We ran r2SCAN+U on V₂OF₅ (space group P1) and found that its elastic tensor component C24 is -27.3 GPa, its elastic tensor component C25 is 0.6 GPa, its elastic tensor component C26 is -2.2 GPa, its elastic tensor component C34 is -0.9 GPa, its elastic tensor component C35 is -1.1 GPa and its elastic tensor component C36 is -1.8 GPa.